Simulation summary

When ordered In0.6Ga0.2Al0.2As (Imm2) is calculated with PET-OMAD-S (machine-learned potential), the lowest optical phonon at the zone centre (negative if imaginary) is 43.96 cm⁻¹, the mean lattice thermal conductivity at 300 K is 11.35 W/(m K) and the mean lattice thermal conductivity at 300 K with a single isotope of each element is 11.37 W/(m K).
We ran DFT-HSE06 on Ru2CaS2O4 (C2) (remark: doubtful) and found that its largest spin moment on one atom is 1.924 μB.
We ran PBEsol+SOC on Al2Pt3Sr (P6/mmm) and found that its density of states within about 0.2 eV of the Fermi level is 0.277 states/eV per atom.
When TlPtHfLi (F-43m) is calculated with DFT-HSE06, the calculated band gap is 1.27 eV.
When MgSrSb (I4/mmm) (using the CaMgSb cell parameters) is calculated with PET-OMat-S (machine-learned potential), the lowest optical phonon at the zone centre (negative if imaginary) is 68.51 cm⁻¹.
When SnPt2La (R-3m) is calculated with BLYP+SOC, the density of states within about 0.2 eV of the Fermi level is 0.511 states/eV per atom.
We ran DFT-r2SCAN on LaCu (P63/mmc) (on the lattice of LaIr) (remark: doubtful) and found that its mean Fermi velocity is 2.773 10⁵ m/s.
We ran M06 on chalcopyrite NaPN2 (I-42d) and found that its calculated smallest direct gap is 7.447 eV.
When Al2CoTi2 (I4mm) is calculated with DFT-HSE06, the calculated band gap is 0.00 eV.
When InTi2Sb3 (P-4m2) is calculated with PET-OMAD-S (machine-learned potential), the bulk modulus is 93 GPa.
We ran revTPSS on V5Sc (Cmmm) and found that its calculated band gap is 0.00 eV.
When InIrTiMg (F-43m) is calculated with SCAN+rVV10, the volume is 16.1 Å³ per atom.
We ran DFT-r2SCAN on NbTaSnS6 (Cm) and found that its density is 4.437 g/cm³, its mean distance to the nearest neighbour is 2.365 Å, its lattice constant a is 11.95 Å, its lattice constant b is 4.630 Å, its lattice constant c is 8.750 Å and its β of the conventional cell is 115.2 °.
When ordered CdS0.25Se0.75 (P3m1) is calculated with DFT-HSE06, the calculated band gap is 1.63 eV.
When ordered ZnS0.4Se0.2Te0.4 (I-4m2) is calculated with Stillinger-Weber (force field), the lowest optical phonon at the zone centre (negative if imaginary) is 59.04 cm⁻¹.
We ran r2SCAN+D3(BJ)-ATM on Ag2SiS3 (Cmc21) and found that its volume is 21.0 Å³ per atom.